Calculated properties

We ran r²SCAN on Pa2Rb3H2O5 [#139] and found that its mean atoms-in-molecules (AIM) charge on Rb is 0.82 e, its mean atoms-in-molecules (AIM) charge on Pa is 2.74 e, its mean atoms-in-molecules (AIM) charge on O is -1.31 e and its mean atoms-in-molecules (AIM) charge on H is -0.70 e.